Computed values

PBE gives a Ni3CuSn2(11-20) slab in #187 (film thickness 8.6 Å) a mean nearest-neighbour distance of 2.531 Å, a film thickness measured between the outermost atomic centers of 8.492 Å and a closest atom–atom distance of 2.478 Å.

PBEsol gives an Y2ScAlO6(11-20) slab in #187 (film thickness 5.3 Å) a mean nearest-neighbour distance of 1.961 Å, a film thickness measured between the outermost atomic centers of 3.598 Å and a closest atom–atom distance of 1.771 Å.

PBE predicts that a MgCdZnTe3(11-20) slab in #156 (film thickness 6.8 Å) has a mean nearest-neighbour distance of 2.718 Å, a film thickness measured between the outermost atomic centers of 5.113 Å and a closest atom–atom distance of 2.611 Å.

PBE predicts that a RhCo2(010) slab in #71 (film thickness 5.4 Å) has a mean nearest-neighbour distance of 2.515 Å, a film thickness measured between the outermost atomic centers of 3.624 Å and a closest atom–atom distance of 2.500 Å.